Fe<sub>4</sub>Ge (I4/m, #87) was studied in PBEsol, where its mean spin polarisation of a current that phonons alone scatter equals 73 %, its largest spin polarisation along any direction of a current that phonons alone scatter equals 75 %, its size of the mean spin polarisation of a current that phonons alone scatter equals 73 % and its phonon-limited resistivity at 300 K along the best direction equals 16.92 μΩ cm.
Zr3MnFe8 (R3m) was studied in PBEsol, where its mean spin polarisation of a current that phonons alone scatter equals 2 %, its largest spin polarisation along any direction of a current that phonons alone scatter equals 20 %, its size of the mean spin polarisation of a current that phonons alone scatter equals 2 % and its phonon-limited resistivity at 300 K along the best direction equals 28.85 μΩ cm.
t-triiron boride (I-4, #82) was studied in PBEsol (remark: relaxed again into space group I-42m), where its mean spin polarisation of a current that phonons alone scatter equals 27 %, its largest spin polarisation along any direction of a current that phonons alone scatter equals 40 %, its size of the mean spin polarisation of a current that phonons alone scatter equals 27 % and its phonon-limited resistivity at 300 K along the best direction equals 57.93 μΩ cm.
Within PBEsol, Fe<sub>5</sub>SiB<sub>2</sub> (I4/mcm, #140) is found to have a mean spin polarisation of a current that phonons alone scatter of 23 %, a largest spin polarisation along any direction of a current that phonons alone scatter of 24 %, a size of the mean spin polarisation of a current that phonons alone scatter of 23 % and a phonon-limited resistivity at 300 K along the best direction of 61.74 μΩ cm.
FeCo<sub>3</sub>Ni<sub>4</sub> (P4/mmm, #123) was studied in PBEsol, where its mean spin polarisation of a current that phonons alone scatter equals 89 %, its largest spin polarisation along any direction of a current that phonons alone scatter equals 89 %, its size of the mean spin polarisation of a current that phonons alone scatter equals 89 % and its phonon-limited resistivity at 300 K along the best direction equals 1.95 μΩ cm.
Within PBEsol, Hf<sub>2</sub>Co<sub>17</sub> (R-3m, #166) is found to have a mean spin polarisation of a current that phonons alone scatter of 90 %, a largest spin polarisation along any direction of a current that phonons alone scatter of 90 %, a size of the mean spin polarisation of a current that phonons alone scatter of 90 % and a phonon-limited resistivity at 300 K along the best direction of 18.11 μΩ cm.
Within PBEsol, VMnCo<sub>4</sub>Ge<sub>2</sub> (R-3m, #166) is found to have a mean spin polarisation of a current that phonons alone scatter of 100 %, a largest spin polarisation along any direction of a current that phonons alone scatter of 100 %, a size of the mean spin polarisation of a current that phonons alone scatter of 100 % and a phonon-limited resistivity at 300 K along the best direction of 93.89 μΩ cm.